HSE run on Cd2MgAs2 (No. 164) finished: volume per atom = 22.4 Å³/atom
GGA-PBEsol run on sodium scandium tetrafluoride (No. 143) finished: calculated density = 3.78 g/cc
r²SCAN run on RhPt2O6 (No. 58) finished: volume per atom = 10.6 Å³/atom
vdW-DF-cx run on Na2ZrN2 (P-3m1) finished: formation energy per atom = -0.79 eV/atom